Calculated properties

Calculations on the reaction Co(CO)3(NO) → Co(CO)3* + NO* on Cu (111), bare (0.88 nm² cell) with r2SCAN+rVV10 (remark: a structure isn't fully relaxed) yield a net Bader charge of the reacting Cu atom at the TS of 0.14 e, a net Bader charge of the reacting Co atom at the TS of 0.52 e and a net Bader charge of the reacting N atom at the TS of -0.21 e.